{"compound": "ordered Hf1.5Zr1.5Al", "space_group": "R32", "method": "r2SCAN meta-GGA", "plasma frequency [eV]": 3.40, "rms Fermi velocity [×10⁵ m/s]": 3.25, "resistivity times mean free path [×10⁻¹⁶ Ω m²]": 16.0, "lowest plasma frequency [eV]": 3.38, "highest plasma frequency [eV]": 3.44, "resistivity times mean free path along best axis [×10⁻¹⁶ Ω m²]": 15.7}